Calculated properties

One Ne atom in methylated silica glass (SiCOH) with three Si atoms per methyl group (simulation cell Si30C10O55H30) (in the transition state at the diffusion bottleneck of one model cell, within a ring of 9 silicon and 9 oxygen atoms, centred 2.15 Å from the nearest atom of the undistorted glass, with a closest contact of 2.27 Å between Ne and H) was studied in r²SCAN+rVV10 (remark: the glass is a bond-switching model), where its highest harmonic frequency of the guest (host atoms fixed) equals 170 1/cm and its 2nd highest harmonic vibrational wavenumber of the guest in the rigid glass equals 170 1/cm.
One Ne atom in hydrogenated amorphous silicon carbonitride (SiCN:H) with 21% H (modelled as Si46N32C26H28) (at one cell's lowest site, centred 2.34 Å from the nearest atom of the undisturbed glass, closest contact Ne to H 2.35 Å, at rest) was studied in r²SCAN+rVV10 (remark: the glass is a bond-switching model; bonds of the glass change; counted from a lower form of the glass), where its highest harmonic frequency of the guest (host atoms fixed) equals 70 1/cm and its 2nd highest harmonic vibrational wavenumber of the guest in the rigid glass equals 30 1/cm.
Within r²SCAN+rVV10, one Ar atom in amorphous SiO2 of ordinary density, built by bond switching (at one cell's bottleneck, in a ring of 7 Si and 7 O atoms, centred 2.33 Å from the nearest atom of the undisturbed glass, closest contact Ar to O 2.62 Å, at the transition state) (remark: the glass is a bond-switching model) is found to have a highest harmonic frequency of the guest (host atoms fixed) of 230 1/cm and a 2nd highest harmonic vibrational wavenumber of the guest in the rigid glass of 190 1/cm.
Within r²SCAN+rVV10, one NH3 molecule in amorphous silicon oxycarbide with 9% C and no H (modelled as Si42C10O64) (at one cell's lowest site, centred 2.42 Å from the nearest atom of the undisturbed glass, closest contact N to Si 2.03 Å, at rest) (remark: the glass is a bond-switching model; for the intact gas, which may also react with the glass) is found to have a 7th largest harmonic wavenumber of the guest species with the host immobilized of 760 1/cm, a 8th largest harmonic wavenumber of the guest species with the host immobilized of 730 1/cm, a 9th largest harmonic wavenumber of the guest species with the host immobilized of 360 1/cm, a 10th largest harmonic wavenumber of the guest species with the host immobilized of 250 1/cm, a 11th largest harmonic wavenumber of the guest species with the host immobilized of 210 1/cm and a 12th largest harmonic wavenumber of the guest species with the host immobilized of 170 1/cm.
One NH3 molecule in organosilicate glass (SiCOH) with 25% of its bridges as Si-CH2-Si (Si32C16O48H32 model) (single-cell bottleneck, center-to-nearest-atom distance 1.67 Å in the pristine glass, closest approach 2.08 Å between H and O, evaluated at the transition state) was studied in r²SCAN+rVV10 (remark: the glass is a bond-switching model), where its 7th largest harmonic wavenumber of the guest species with the host immobilized equals 370 1/cm, its 8th largest harmonic wavenumber of the guest species with the host immobilized equals 300 1/cm, its 9th largest harmonic wavenumber of the guest species with the host immobilized equals 210 1/cm, its 10th largest harmonic wavenumber of the guest species with the host immobilized equals 140 1/cm and its 11th largest harmonic wavenumber of the guest species with the host immobilized equals 120 1/cm.
Within r²SCAN+rVV10, one He atom in organosilicate glass (SiCOH) with one methyl group to each Si (modelled as Si22C22O33H66) (at one cell's bottleneck, centred 1.33 Å from the nearest atom of the undisturbed glass, closest contact He to H 2.20 Å, at the transition state) (remark: the glass is a bond-switching model) is found to have a highest harmonic frequency of the guest (host atoms fixed) of 360 1/cm and a 2nd highest harmonic vibrational wavenumber of the guest in the rigid glass of 170 1/cm.
Within r²SCAN+rVV10, one CH4 molecule in porous OSG (SiCOH) with CH3/Si = 2/3 (Si27C18O45H54 cell) (single-cell bottleneck, center-to-nearest-atom distance 2.39 Å in the pristine glass, closest approach 2.29 Å between H and O, evaluated at the transition state) (remark: the glass is a bond-switching model; a lower path may be missing; the top is approximate, as no saddle converged) is found to have a highest harmonic frequency of the guest (host atoms fixed) of 3170 1/cm, a 2nd highest harmonic vibrational wavenumber of the guest in the rigid glass of 3140 1/cm, a harmonic vibrational frequency of the guest's 3rd highest mode with the glass atoms frozen of 3120 1/cm, a 4th largest harmonic wavenumber of the guest species with the host immobilized of 3010 1/cm, a 5th largest harmonic wavenumber of the guest species with the host immobilized of 1550 1/cm and a 6th largest harmonic wavenumber of the guest species with the host immobilized of 1550 1/cm.
One H2O molecule in amorphous Si36N22C28H54 (SiCN:H, [H] = 39 at.%) (static, min.-energy site, 1 cell, d(center–nearest atom) = 2.09 Å in pristine glass, min. contact d(H···N) = 1.90 Å) was studied in r²SCAN+rVV10 (remark: the glass is a bond-switching model; for the intact gas, which may also react with the glass), where its highest harmonic frequency of the guest (host atoms fixed) equals 3780 1/cm, its 2nd highest harmonic vibrational wavenumber of the guest in the rigid glass equals 3360 1/cm, its harmonic vibrational frequency of the guest's 3rd highest mode with the glass atoms frozen equals 1630 1/cm, its 4th largest harmonic wavenumber of the guest species with the host immobilized equals 750 1/cm, its 5th largest harmonic wavenumber of the guest species with the host immobilized equals 500 1/cm and its 6th largest harmonic wavenumber of the guest species with the host immobilized equals 420 1/cm.
One Ar atom in ZrO2 glass (at the TS, bottleneck of one cell, ring = 5 Zr + 5 O, d(bottleneck center–nearest atom) = 1.74 Å in the unperturbed host, guest–host d_min = 2.36 Å for Ar···O) was studied in r²SCAN+rVV10 (remark: a learned potential made the glass; bonds of the glass change; a lower path may be missing), where its highest harmonic frequency of the guest (host atoms fixed) equals 360 1/cm and its 2nd highest harmonic vibrational wavenumber of the guest in the rigid glass equals 280 1/cm.
One triplet O2 molecule in SiBCN (amorphous, 8 at% H, model formula Si28B24N54C8H10) (static, min.-energy site, 1 cell, d(center–nearest atom) = 3 Å in pristine glass, min. contact d(O···H) = 2.94 Å) was studied in r²SCAN+rVV10 (remark: the glass is a bond-switching model; bonds of the glass change; the search can miss sites where the gas takes an electron or reacts; counted from a lower form of the glass), where its highest harmonic frequency of the guest (host atoms fixed) equals 1600 1/cm, its 2nd highest harmonic vibrational wavenumber of the guest in the rigid glass equals 110 1/cm, its harmonic vibrational frequency of the guest's 3rd highest mode with the glass atoms frozen equals 90 1/cm, its 4th largest harmonic wavenumber of the guest species with the host immobilized equals 70 1/cm, its 5th largest harmonic wavenumber of the guest species with the host immobilized equals 60 1/cm and its 6th largest harmonic wavenumber of the guest species with the host immobilized equals 50 1/cm.
One NH3 molecule in phosphosilicate glass with one P to eight Si (modelled as Si32P4O74) (at one cell's bottleneck, in a ring of 8 Si, 1 P and 9 O atoms, centred 1.62 Å from the nearest atom of the undisturbed glass, closest contact N to Si 1.88 Å, at the transition state) was studied in r²SCAN+rVV10 (remark: the glass is a bond-switching model; a lower path may be missing), where its 7th largest harmonic wavenumber of the guest species with the host immobilized equals 900 1/cm, its 8th largest harmonic wavenumber of the guest species with the host immobilized equals 770 1/cm, its 9th largest harmonic wavenumber of the guest species with the host immobilized equals 570 1/cm, its 10th largest harmonic wavenumber of the guest species with the host immobilized equals 400 1/cm and its 11th largest harmonic wavenumber of the guest species with the host immobilized equals 200 1/cm.
One HCl molecule in fluorinated silicate glass (SiOF) containing 7 at.% F (Si36F8O68 cell) (at the TS, bottleneck of one cell, ring = 11 Si + 11 O, d(bottleneck center–nearest atom) = 1.74 Å in the unperturbed host, guest–host d_min = 1.82 Å for H···O) was studied in r²SCAN+rVV10 (remark: the glass is a bond-switching model), where its highest harmonic frequency of the guest (host atoms fixed) equals 2740 1/cm, its 2nd highest harmonic vibrational wavenumber of the guest in the rigid glass equals 580 1/cm, its harmonic vibrational frequency of the guest's 3rd highest mode with the glass atoms frozen equals 380 1/cm, its 4th largest harmonic wavenumber of the guest species with the host immobilized equals 230 1/cm and its 5th largest harmonic wavenumber of the guest species with the host immobilized equals 140 1/cm.
One NO molecule in amorphous Si4O5N2 (at one cell's lowest site, centred 2.94 Å from the nearest atom of the undisturbed glass, closest contact N to O 2.77 Å, at rest) was studied in r²SCAN+rVV10 (remark: a learned potential made the glass; the search can miss sites where the gas takes an electron or reacts), where its highest harmonic frequency of the guest (host atoms fixed) equals 1970 1/cm, its 2nd highest harmonic vibrational wavenumber of the guest in the rigid glass equals 170 1/cm, its harmonic vibrational frequency of the guest's 3rd highest mode with the glass atoms frozen equals 120 1/cm, its 4th largest harmonic wavenumber of the guest species with the host immobilized equals 90 1/cm, its 5th largest harmonic wavenumber of the guest species with the host immobilized equals 80 1/cm and its 6th largest harmonic wavenumber of the guest species with the host immobilized equals 60 1/cm.
Within r²SCAN+rVV10, one He atom in hydrogenated amorphous silicon-carbon alloy (a-SiC:H) with 42 at.% H (model composition Si40C44H60) (static, min.-energy site, 1 cell, d(center–nearest atom) = 2.89 Å in pristine glass, min. contact d(He···H) = 2.89 Å) (remark: the glass is a bond-switching model) is found to have a highest harmonic frequency of the guest (host atoms fixed) of 70 1/cm and a 2nd highest harmonic vibrational wavenumber of the guest in the rigid glass of 60 1/cm.
One N2 molecule in amorphous Si28B6P4O75 (BPSG, 3 B : 2 P : 14 Si) (transition state of the bottleneck hop in one glass model, through a ring of 7 Si, 1 B, 3 P and 11 O, centred 2.39 Å from the closest atom of the undistorted host, tightest contact 2.58 Å from guest N to host O) was studied in r²SCAN+rVV10 (remark: the glass is a bond-switching model), where its highest harmonic frequency of the guest (host atoms fixed) equals 2490 1/cm, its 2nd highest harmonic vibrational wavenumber of the guest in the rigid glass equals 270 1/cm, its harmonic vibrational frequency of the guest's 3rd highest mode with the glass atoms frozen equals 250 1/cm, its 4th largest harmonic wavenumber of the guest species with the host immobilized equals 140 1/cm and its 5th largest harmonic wavenumber of the guest species with the host immobilized equals 120 1/cm.
One Ar atom in amorphous SiO2 with one OH group to six Si (modelled as Si36O75H6) (at one cell's bottleneck, in a ring of 7 Si and 7 O atoms, centred 2.17 Å from the nearest atom of the undisturbed glass, closest contact Ar to O 2.69 Å, at the transition state) was studied in r²SCAN+rVV10 (remark: the glass is a bond-switching model), where its highest harmonic frequency of the guest (host atoms fixed) equals 240 1/cm and its 2nd highest harmonic vibrational wavenumber of the guest in the rigid glass equals 130 1/cm.